r²SCAN predicts that Mg₂PtCd [Fm3̄m] has a width of the hyperbolic range of photon energy of 0.00 eV, a chroma C* of 6, a lightness L* of 90, a redness a* of -6, a yellowness b* of 1 and a least plasma energy over polarisations of 7.79 eV.
r²SCAN predicts that TaSeS [P2₁/m] has a width of the hyperbolic range of photon energy of 0.24 eV, a chroma C* of 27, a lightness L* of 68, a redness a* of 5, a yellowness b* of 26 and a least plasma energy over polarisations of 1.29 eV.
r²SCAN predicts that YNiAl₂ [Cmcm] has a width of the hyperbolic range of photon energy of 0.00 eV, a chroma C* of 4, a lightness L* of 78, a redness a* of -2, a yellowness b* of 3 and a least plasma energy over polarisations of 3.07 eV.
r²SCAN+rVV10 predicts that Li₃Pt₂Bi₂ [Pmn2₁] has a width of the hyperbolic range of photon energy of 0.00 eV, a chroma C* of 33, a lightness L* of 75, a redness a* of 13, a yellowness b* of 30 and a least plasma energy over polarisations of 4.31 eV.
r²SCAN predicts that Pd₃Ag₅Cd₈ [P4/mmm] has a width of the hyperbolic range of photon energy of 0.00 eV, a chroma C* of 16, a lightness L* of 85, a redness a* of 12, a yellowness b* of 11 and a least plasma energy over polarisations of 6.65 eV.
r²SCAN+rVV10 predicts that Li₅Hg₂Bi₅ [P4mm] has a width of the hyperbolic range of photon energy of 0.00 eV, a chroma C* of 1, a lightness L* of 87, a redness a* of 0.00, a yellowness b* of 1 and a least plasma energy over polarisations of 2.13 eV.
r²SCAN predicts that Ru₃Al₂ [I4/mmm] has a width of the hyperbolic range of photon energy of 0.00 eV, a chroma C* of 3, a lightness L* of 81, a redness a* of 3, a yellowness b* of 1 and a least plasma energy over polarisations of 2.25 eV.
r²SCAN predicts that YRu₃B₂ [P6/mmm] has a width of the hyperbolic range of photon energy of 0.00 eV, a chroma C* of 11, a lightness L* of 73, a redness a* of 11, a yellowness b* of 1 and a least plasma energy over polarisations of 3.89 eV.
r²SCAN predicts that LuNiSn₄ [Cmmm] has a width of the hyperbolic range of photon energy of 0.00 eV, a chroma C* of 4, a lightness L* of 82, a redness a* of 1, a yellowness b* of 3 and a least plasma energy over polarisations of 2.55 eV.
r²SCAN gives GeSb [Fm-3m] a width of the hyperbolic range of photon energy of 0.00 eV, a chroma C* of 1, a lightness L* of 96, a redness a* of 0.00, a yellowness b* of 1 and a least plasma energy over polarisations of 10.91 eV.
r²SCAN+rVV10 gives PtCu₇ [Fm3̄m] a width of the hyperbolic range of photon energy of 0.00 eV, a chroma C* of 6, a lightness L* of 87, a redness a* of -1, a yellowness b* of 6 and a least plasma energy over polarisations of 6.22 eV.
r²SCAN+rVV10 predicts that Nb₃Te [Pm3̄n] has a width of the hyperbolic range of photon energy of 0.00 eV, a chroma C* of 5, a lightness L* of 83, a redness a* of -2, a yellowness b* of 5 and a least plasma energy over polarisations of 4.62 eV.
r²SCAN gives ThSb [Fm-3m] a width of the hyperbolic range of photon energy of 0.00 eV, a chroma C* of 11, a lightness L* of 62, a redness a* of -2, a yellowness b* of -11 and a least plasma energy over polarisations of 4.84 eV.
r²SCAN gives AlB2-type CrB₂ [P6/mmm] a width of the hyperbolic range of photon energy of 0.00 eV, a chroma C* of 5, a lightness L* of 77, a redness a* of 2, a yellowness b* of 4 and a least plasma energy over polarisations of 3.70 eV.
r²SCAN gives ZrWTc₂ [Fm3̄m] a width of the hyperbolic range of photon energy of 0.00 eV, a chroma C* of 2, a lightness L* of 84, a redness a* of 1, a yellowness b* of 2 and a least plasma energy over polarisations of 4.12 eV.
r²SCAN gives CaAu₂ [Imma] a width of the hyperbolic range of photon energy of 0.00 eV, a chroma C* of 7, a lightness L* of 79, a redness a* of -7, a yellowness b* of 1 and a least plasma energy over polarisations of 4.58 eV.
r²SCAN+rVV10 gives 2H-NbTe₂ [P6₃/mmc] a width of the hyperbolic range of photon energy of 0.02 eV, a chroma C* of 7, a lightness L* of 69, a redness a* of -4, a yellowness b* of 6 and a least plasma energy over polarisations of 0.39 eV.
r²SCAN gives MgAg₅Zn₄ [C2/m] a width of the hyperbolic range of photon energy of 0.00 eV, a chroma C* of 1, a lightness L* of 89, a redness a* of 0.00, a yellowness b* of 1 and a least plasma energy over polarisations of 4.83 eV.
r²SCAN predicts that Ca2ZnGa2 [Cmcm] has a width of the hyperbolic range of photon energy of 0.00 eV, a chroma C* of 12, a lightness L* of 84, a redness a* of 0.00, a yellowness b* of 12 and a least plasma energy over polarisations of 1.29 eV.
r²SCAN gives BaYTe₂ [P6₃/mmc] a width of the hyperbolic range of photon energy of 0.00 eV, a chroma C* of 20, a lightness L* of 41, a redness a* of 1, a yellowness b* of -20 and a least plasma energy over polarisations of 3.20 eV.
r²SCAN predicts that Mg₂Ru₂Ge [I4/mmm] has a width of the hyperbolic range of photon energy of 0.00 eV, a chroma C* of 3, a lightness L* of 74, a redness a* of 1, a yellowness b* of 3 and a least plasma energy over polarisations of 2.93 eV.
r²SCAN gives Mg₃TiC [P4/mmm] a width of the hyperbolic range of photon energy of 0.00 eV, a chroma C* of 2, a lightness L* of 88, a redness a* of -2, a yellowness b* of -2 and a least plasma energy over polarisations of 3.57 eV.
r²SCAN predicts that HfCo₂Si₂ [I4/mmm] has a width of the hyperbolic range of photon energy of 0.00 eV, a chroma C* of 4, a lightness L* of 73, a redness a* of 1, a yellowness b* of 4 and a least plasma energy over polarisations of 3.77 eV.
r²SCAN+rVV10 gives YTe₃ [Cmcm] a width of the hyperbolic range of photon energy of 1.92 eV, a chroma C* of 24, a lightness L* of 73, a redness a* of 17, a yellowness b* of 16 and a least plasma energy over polarisations of 0.62 eV.